Crystal & Symmetry & System & Theory & Result \\
\hline
Co-Ag-Cu compound CoAg$_{3}$Cu$_{2}$ & P3m1 & (11$\bar{2}$0) surface, 6.8 Å film & EAM (force field) & surface energy γ 1.3 J/m^2 \\
TaNbN2 & P-3m1 & neutral N interstitial, 36-atom cell, from the pure elements & r2SCAN meta-GGA & E$_{f}$ 2.8 eV \\